Calculated properties

rev-vdW-DF2 predicts that the elementary step NH₃* → NH₂* + H* on NH-covered Rh(111) with 7.9 preadsorbed NH per nm² (cell cross-section 1.01 nm^2) (remark: the layer rearranges into a higher form than its reference, and a lower one may exist) has a N-H distance in the transition state (breaking bond) of 1.63 Å, a magnitude of the transition state's imaginary frequency (rigid slab) of 757 cm-1, a net Bader charge on the adsorbate in the transition state of -0.22 e and a zero-point correction to the forward barrier of -0.20 eV. rev-vdW-DF2//r2SCAN+rVV10 predicts that the reaction Sn (adatom) + Ge (top layer) → Sn (top layer) + Ge (adatom) (incorporation of an adatom) on clean Ge-terminated Si(001)-(2×1) (periodic surface cell, 2.36 nm²) (remark: not checked against measurements) has an incorporation energy (negative if favourable) of 0.20 eV. r2SCAN+rVV10 gives initially bare TiN(100), after adsorbing 2.8 F per nm² (0.71 nm² cell) (remark: from a provisional projection) a mean F-Ti ICOHP (added F bonded to 1 Ti) of -5.97 eV and a mean F-Ti bond order ICOBI (added F bonded to 1 Ti) of 0.84. r2SCAN+rVV10 gives lone vanadium atom on a free-standing one-layer 1H-MoS₂ membrane with one vacant S column (two S atoms missing) (remark: this method missed its lab check) a binding energy (at its deepest site, against the free atom, positive if bound) of 3.82 eV, an energy relative to the free atom (at the transition state for passing through) of -1.15 eV, an energy relative to bulk V (at its deepest site) of 1.09 eV, an energy relative to bulk V (at the transition state for passing through) of 3.76 eV, an energy relative to an adatom on the pristine sheet (at its deepest site) of -1.39 eV and an energy relative to an adatom on the pristine sheet (at the transition state for passing through) of 1.29 eV. detailed balance with unit sticking on optB88-vdW//rev-vdW-DF2 gives SiF₃CH₃ on the (0001) surface of ruthenium (remark: the same calculation in rev-vdW-DF2 missed its lab check on binding energies) a log10 of the desorption rate constant in s⁻¹ (200 °C) of 11.6, a log10 of the desorption rate constant in s⁻¹ (300 °C) of 12.2 and a log10 of the desorption rate constant in s⁻¹ (400 °C) of 12.5. HSE06-D3(BJ)//r2SCAN+rVV10 predicts that the reaction Cr(hfac)* + Hhfac(g) → Cr(hfac)2* + H* (on O) at a top Cr atom (originally bonded to 5 O) on bare Cr₂O₃(011̄2) surface (1.32 nm^2 surface supercell) (remark: not checked against measurements; a state may be metastable; crowded by its periodic images) has a reaction energy of the ligand's uptake of -1.89 eV. HSE06 ΔSCF on r2SCAN+rVV10 geometries gives a Si atom (in Cl4HOSi2; bonded to O, Cl and Si, and to O of the surface) of the adsorbed product of the step O-Si(SiCl3)Cl2* + H2O → O-Si(SiCl3)Cl(OH)* + HCl (earlier: Si2Cl6 binds at O-H and loses Cl as HCl; SiCl3 = trichlorosilyl) on amorphous InGaZnO4 with 6.9 OH per nm² (coverage 0.86 per nm²) (remark: not checked against measurements; one small patch, and a learned potential made the glass; the surface is metastable, as it has a lower form; the product may have lower forms) a core-level Si 2p3/2 binding-energy shift (relative to Si bonded to 3 Cl and Si in gaseous Si2Cl6) of -2.39 eV. RPBE on rescaled r2SCAN geometries predicts that interstitial B in Ir (Fm-3m) (under 1 bar each of B2H6 and H2, if no compound forms) (remark: the same calculation in r2SCAN missed its lab check on heats of solution; beyond the dilute limit, so only a formal value) has a log10 of the solubility in B atoms per host atom (400 °C) of -0.7 and a log10 of the solubility in B atoms per host atom (800 °C) of 1.5. r2SCAN+rVV10 gives EtI adsorbed on dried amorphous SiO2, with strained, exposed Si and 1.4 free OH per nm² (intact molecule, surface coverage 0.69 nm^-2) (remark: this method missed its lab check; one small patch, and a learned potential made the glass; the surface is metastable, as it has a lower form) an adsorption energy (negative if bound) of -0.64 eV. B2GP-PLYP-D3(BJ)//ωB97X-D3(BJ) predicts that gaseous AsF2Cl (name: chlorodifluoroarsine) (remark: not checked against measurements) has an adiabatic ionization energy of 11.43 eV, an adiabatic electron affinity of 1.24 eV and an anion vertical detachment energy of 3.45 eV. LAK on r2SCAN geometries gives an In atom (neighbours O at 2.02, 2.09, 2.10 and 2.11 Å; nearest metal Zn at 3.36 Å; 2.11 Å from the defect) at an O vacancy (charge +2; the missing O was bonded to 3 In; nearest metals In at 2.1 Å, In at 2.3 Å, In at 2.5 Å, In at 2.9 Å and In at 3.4 Å) in amorphous 10:1:1 indium-gallium-zinc oxide (remark: such values missed their lab check, which had only other elements; a learned potential made the glass) a quadrupole coupling C_Q of ¹¹⁵In of 541 MHz and a field-gradient asymmetry η of 0.39. optB88-vdW//rev-vdW-DF2 predicts that *CH₃N(CH₂)CH₃ → *CH₃N(CH₂)CH₂ + *H on the Al/Ir-terminated IrAl(110) facet (remark: the same calculation in rev-vdW-DF2 missed its lab check) has an activation barrier from the adsorbed reactant of 0.67 eV. optB88-vdW//rev-vdW-DF2 gives adsorbed layer of O atoms on Si-terminated Mo₅Si₃(110) (cell cross-section 1.01 nm^2) (remark: not checked against measurements; the surface itself rearranges) a mean formation energy per adsorbate (19.9 per nm², against O2(g)) of -3.50 eV. DFT (r2SCAN) predicts that C trapped at a vacancy of Al in PtAl2 (Fm-3m) (C next to 4 Al and 1 Pt, host Pt displaced off the lattice sites, including the vacancy's formation, C taken from CH4 with release of H2, removed Al referred to the pure element) (remark: not checked against measurements) has a solution energy (without zero-point energy) of 5.44 eV and a solution energy (with zero-point energy) of 4.86 eV. r2SCAN+rVV10 predicts that germanium (100) surface, initially bare with p(2×2) buckled dimers, after adsorption of 6.3 × 10¹⁴ HBr molecules/cm² (1.28 nm^2 surface supercell) (remark: a rebuilt layer, which a real surface needn't reach; this method missed its lab check on level shifts) has a highest occupied level of the slab's upper half (relative to vacuum) of -6.02 eV and a lowest unoccupied level of the slab's upper half (relative to vacuum) of -4.55 eV. HSE06 on r2SCAN geometries predicts that arsenic-doped 4H-SiC (P6_3mc) containing 1.0×10²¹ cm⁻³ of substitutional As_C (2.08% of that sublattice) (ordered array of neutral impurities on hexagonal (h) sites, 4 nearest-neighbor Si, pure host's r2SCAN lattice, local symmetry 3m, spin-orbit coupling neglected) (remark: not checked against measurements; another form is close in energy, and other methods may prefer it) has a band velocity relative to the undoped band's (corrected for the array's band folding, at the Fermi surface) of 0.98, a spectral weight kept by the unfolded band (at the Fermi surface) of 96 %, a share of the band on As (at the Fermi surface) of 2.3 % and a share of the band on the replaced atom before doping (at the Fermi surface) of 0.4 %.